Calculated properties

Within RPBE-D3//r2SCAN+rVV10, MeOH adsorbed on amorphous SiO2 with 4.1 OH per nm² (molecularly adsorbed at 0.69 per nm²) (remark: the same calculation in r2SCAN+rVV10 missed its lab check; one small patch, and a learned potential made the glass; the surface is metastable, as it has a lower form) is found to have an adsorption energy, defined as E(adsorbate/surface) − E(surface) − E(free adsorbate) of -0.80 eV.
Within rev-vdW-DF2, adsorbed H atom on the bare (111) surface of copper (adsorbate density 1.14 nm^-2) (remark: the same calculation in r2SCAN+rVV10 missed its lab check) is found to have an adsorption energy, defined as E(adsorbate/surface) − E(surface) − E(free adsorbate) of -2.63 eV and an E(adsorbate/surface) − E(surface) − ½E(H2) of -0.20 eV.
adsorbed AlH2(N(CH3)2) on Al3Ta(110) with Al termination was studied in r2SCAN+rVV10//rev-vdW-DF2 (remark: the same calculation in rev-vdW-DF2 missed its lab check), where its energy of adsorption (negative = exothermic) equals -2.74 eV and its formation energy (reference phases: Al(s), CH4(g), NH3(g), H2(g)) equals 0.01 eV.
MoO2Cl2 adsorbed on amorphous HfO2 with 6.7 F per nm² (molecularly adsorbed at 0.84 per nm²) was studied in rev-vdW-DF2//r2SCAN+rVV10 (remark: not checked against measurements; one small patch, and a learned potential made the glass; the surface is metastable, as it has a lower form; at best metastable, as a reacted form is lower in r2SCAN+rVV10), where its adsorption energy, defined as E(adsorbate/surface) − E(surface) − E(free adsorbate) equals -1.12 eV.